Computed values

The reaction Hf(NMe2)4 → Hf(NMe2)3* + NMe2* (Hf(NMe2)4 = tetrakis(dimethylamido)hafnium) at a full inhibitor layer of isopropanol (bound by iPrOH → C3H7O* + ½ H2; 4.0 per nm²), less one molecule per cell, on clean (110) facet of W (cell footprint 1.48 nm²) was studied in rev-vdW-DF2//r2SCAN+rVV10 (remark: not checked against measurements; the inhibitors move aside, over an unknown barrier), where its apparent barrier (transition state vs. separated reactants) equals 1.20 eV, its ETS − EIS, with the adsorbed state as initial state (IS) equals 1.80 eV and its ΔE‡ shift of the TS level by the inhibitor (inhibited − uninhibited, best site on each) equals 4.21 eV.

Within rev-vdW-DF2//r2SCAN+rVV10, the reaction [CHO2]* + MoO2Cl2 → Cl* + [CHO2]MoO2Cl at a full inhibitor layer of HCOOH (bound by HCOOH + OH* → CHO2* + H2O; 4.1 per nm²) on amorphous SiO2 with 4.1 OH per 100 Å² of surface (cell footprint 1.45 nm²) (remark: not checked against measurements; an unconfirmed saddle; one patch of a glass that a learned potential made; the slab has a lower form) is found to have an apparent barrier (transition state vs. separated reactants) of 1.03 eV and an ETS − EIS, with the adsorbed state as initial state (IS) of 1.77 eV.

The reaction [C2H5O]* + HfCl4 → Cl* + [C2H5O]HfCl3 at a full inhibitor layer of ethanol (bound by EtOH + OH* → C2H5O* + H2O; 5.4 per nm²) on amorphous Al2O3 with 7.2 OH per 100 Å² of surface (cell footprint 1.11 nm²) was studied in ωB97M-V//r2SCAN+rVV10 (remark: not checked against measurements; from a constrained structure, not a true saddle; one patch of a glass that a learned potential made; the slab has a lower form), where its apparent barrier (transition state vs. separated reactants) equals -0.72 eV and its ETS − EIS, with the adsorbed state as initial state (IS) equals 0.46 eV.

Within optB88-vdW//r2SCAN+rVV10, the reaction O-[C3H7Cl2Si]* + HfCp(NMe2)3 → O-Hf(C5H5)(NMe2)2* + [C3H7Cl2Si]NMe2 (HfCp(NMe2)3 = (cyclopentadienyl)tris(dimethylamido)hafnium) at a full inhibitor layer of trichloro(propyl)silane (bound by Si(nPr)Cl3 + H* → SiC3H7Cl2* + HCl; 2.5 per nm²) on amorphous HfO2 with 6.7 OH per 100 Å² of surface (cell footprint 1.19 nm²) (remark: not checked against measurements; from a constrained structure, not a true saddle; one patch of a glass that a learned potential made) is found to have an apparent barrier (transition state vs. separated reactants) of 2.46 eV and an ETS − EIS, with the adsorbed state as initial state (IS) of 3.54 eV.

The reaction MoOF4 → MoOF3* + F* at a full inhibitor layer of acetic acid (bound by AcOH → C2H3O2* + ½ H2; 5.6 per nm²), less one molecule per cell, on TiN (100), bare (cell footprint 1.78 nm²) was studied in r2SCAN+rVV10 (remark: not checked against measurements), where its apparent barrier (transition state vs. separated reactants) equals -2.92 eV, its ETS − EIS, with the adsorbed state as initial state (IS) equals 0.54 eV, its ΔE‡ shift of the TS level by the inhibitor (inhibited − uninhibited, best site on each) equals 1.13 eV and its ΔE, separated reactants → adsorbed products equals -3.04 eV.

The reaction [C2H3O2]* + Hf(OtBu)4 → OtBu* + [C2H3O2]Hf(OtBu)3* (Hf(OtBu)4 = tetrakis(tert-butoxo)hafnium) at a full inhibitor layer of acetic acid (bound by AcOH → C2H3O2* + ½ H2; 7.6 per nm²) on clean (0001) facet of Ru (cell footprint 1.57 nm²) was studied in optB88-vdW//r2SCAN+rVV10 (remark: not checked against measurements; a surface atom is drawn up, over an unknown barrier; from a constrained structure, not a true saddle; its electronic state is in doubt), where its apparent barrier (transition state vs. separated reactants) equals 5.76 eV and its ETS − EIS, with the adsorbed state as initial state (IS) equals 6.77 eV.

The reaction O-H* + Ru(tmm)(CO)3 → O-Ru(CO)3(tmm·H)* (Ru(tmm)(CO)3 = tricarbonyl(trimethylenemethane)ruthenium) at a full inhibitor layer of bis(dimethylamino)dimethylsilane (bound by SiMe2(NMe2)2 + H* → SiC4H12N* + C2H7N; 2.0 per nm²) on β-Si3N4(0001) surface terminated with 6.0 OH nm⁻² and 6.0 NH nm⁻² (cell footprint 1.50 nm²) was studied in r2SCAN+rVV10 (remark: not checked against measurements; a structure isn't fully relaxed; from a constrained structure, not a true saddle; the slab has a lower form), where its apparent barrier (transition state vs. separated reactants) equals 3.63 eV, its ETS − EIS, with the adsorbed state as initial state (IS) equals 4.00 eV and its ΔE‡ shift of the TS level by the inhibitor (inhibited − uninhibited, best site on each) equals 2.79 eV.

Within r2SCAN+rVV10, the reaction Ru(tmm)(CO)3 → Ru(tmm)(CO)3* (between the inhibitors; Ru(tmm)(CO)3 = tricarbonyl(trimethylenemethane)ruthenium) at a full inhibitor layer of ethanol (bound by EtOH → C2H5O* + ½ H2; 5.9 per nm²) on clean (110) facet of Mo (cell footprint 1.54 nm²) (remark: not checked against measurements; the inhibitors move aside, over an unknown barrier; the top may be a constrained point on the way into the layer) is found to have an apparent barrier (transition state vs. separated reactants) of 0.76 eV and an ETS − EIS, with the adsorbed state as initial state (IS) of 1.24 eV.